Computed values

We ran r²SCAN+rVV10 on a Si dangling bond (backed by two Si and one Ge, a centre of the Pb family) near the interface of SiO2 on pseudomorphic Si0.5Ge0.5(001) with the in-plane lattice constant of Si (0.9 Å into the Si0.5Ge0.5 from interface 1, total charge 0, reaction: Si• + NH3 → Si-NH2 + H) (remark: one path at one site in one model; the bonds that change differ from those named; the released atom ends up bonded, not free; may include a change elsewhere in the stack; the products have a lower arrangement; not checked against measurements) and found that its final-state energy on the reaction path, measured from the unreacted neutral dangling bond and isolated NH3 is -0.22 eV.
We ran HISS on a Si3≡Si• dangling bond near the Al2O3/Si(001) interface (0.5 Å into the Si from interface 2, the lower (001) face of Si against Al2O3, total charge 0, reaction: Si• + NH3 → Si-NH2 + H) (remark: one path at one site in one model; the bonds that change differ from those named; the end is hardly a minimum; the products have a lower arrangement; not checked against measurements) and found that its final-state energy on the reaction path, measured from the unreacted neutral dangling bond and isolated NH3 is 0.83 eV.